Compound, Case, Method, Remark, Mixing energy relative to isostructural SnSSe and SnSTe sheets [meV per atom]
Sn4S4Te3Se, sheet, DFT (PBEsol), doubtful: the cell and its end members may not have kept one structure, 5.445
Sn3S3TeSe2, 2D sheet, SevenNet-l3i5 (machine-learned potential), doubtful: the cell and its end members may not have kept one structure, 4.802